Simulation summary

- Ti4SiN3 in P63/mmc, face: (0 0 1): r²SCAN minimum surface energy among terminations of the (001) plane 2.42 J/m^2, work function Φ of the (001) surface (lowest-energy termination) 5.18 eV
- Ag2BaGeS4 in I-42m: r²SCAN minimum surface energy among terminations of the (001) plane 0.35 J/m^2
- cadmium polonide (CdPo) in F-43m: r²SCAN+rVV10 minimum surface energy among terminations of the (001) plane 0.343 J/m^2
- Ti6ON in P-31c, face: (0 0 1): r²SCAN minimum surface energy among terminations of the (001) plane 1.95 J/m^2, work function Φ of the (001) surface (lowest-energy termination) 3.99 eV
- Cu2GeS4Sr in I-42m: r²SCAN minimum surface energy among terminations of the (001) plane 0.313 J/m^2
- magnesium sulfide (MgS) in F-43m: r²SCAN minimum surface energy among terminations of the (001) plane 1.122 J/m^2
- chalcopyrite CdSnP2 in I-42d: r²SCAN+rVV10 minimum surface energy among terminations of the (001) plane 0.827 J/m^2
- C2HfTi in R-3m, face: (0 0 1): r²SCAN minimum surface energy among terminations of the (001) plane 2.93 J/m^2, work function Φ of the (001) surface (lowest-energy termination) 4.56 eV
- Ag2CdS4Sn in I-42m: r²SCAN+rVV10 minimum surface energy among terminations of the (001) plane 0.392 J/m^2
- CaCu4Si4Y in P4/mmm, face: (0 0 1): r²SCAN minimum surface energy among terminations of the (001) plane 0.93 J/m^2, work function Φ of the (001) surface (lowest-energy termination) 2.61 eV
- TaNb2Be2 in P4/mbm, face: (0 0 1): r²SCAN minimum surface energy among terminations of the (001) plane 2.53 J/m^2, work function Φ of the (001) surface (lowest-energy termination) 3.80 eV
- C2PdU2 in I4/mmm, face: (0 0 1): r²SCAN+rVV10 minimum surface energy among terminations of the (001) plane 1.65 J/m^2, work function Φ of the (001) surface (lowest-energy termination) 2.45 eV
- yttrium oxytelluride (Y2O2Te) in I4/mmm: r²SCAN+rVV10 minimum surface energy among terminations of the (001) plane 0.886 J/m^2
- Al4C4Hf in P-3m1, face: (0 0 1): r²SCAN minimum surface energy among terminations of the (001) plane 1.23 J/m^2, work function Φ of the (001) surface (lowest-energy termination) 4.02 eV
- pyrochlore lanthanum stannate: r²SCAN+rVV10 minimum surface energy among terminations of the (001) plane 1.818 J/m^2
- Ba2F2Te in I4/mmm: r²SCAN+rVV10 minimum surface energy among terminations of the (001) plane 0.752 J/m^2